{"formula": "aluminum nitride", "case": "Ta atom occupying an Al lattice site, spin state with total moment 2 μB for defect charge 0 and 3 μB for defect charge -1", "xc": "HISS", "remark": "such values missed their lab check", "vertical photoionisation energy for electron release from charge state -1 [eV]": 2.11, "vertical transition energy for radiative hole capture, initial charge state -1 [eV]": 4.51}
{"formula": "diamond (carbon)", "case": "substitutional Se impurity, charge +1, spin 1/2, about Cs symmetry, nucleus: C with 4 C at 1.52 to 1.57 Å, 2.45 Å from the atom with the most spin, mean of 2 alike", "xc": "r2SCAN on HSE06 geometries", "local spin population from Voronoi analysis [electrons]": 0.022}
{"formula": "amorphous InZnO_x (In/Zn = 1/3)", "case": "Zn atom (bonded to 4 O; 2.87 Å from the defect) at two interstitial H from a split H2 (charge 0; as one H on metal and a hydroxyl; the metals nearest to either H are Zn at 1.6 Å, Zn at 1.7 Å, Zn at 2.5 Å, Zn at 2.5 Å and In at 2.7 Å)", "xc": "HSE06 on r2SCAN geometries", "remark": "such values missed their lab check; a learned potential made the glass; includes a lasting rearrangement of the glass", "⁶⁷Zn C_Q [MHz]": 23.3}
{"formula": "amorphous In-Ga-Zn oxide (In:Ga:Zn = 2:3:1)", "case": "O atom (bonded to 1 In, 1 Ga and 1 Zn at 1.83 to 2.09 Å), defect-free, quenched sample 3", "xc": "r2SCAN with semicore states", "remark": "such values missed their lab check; a learned potential made the glass", "nuclear quadrupole coupling constant C_Q of ¹⁷O [MHz]": 4.29}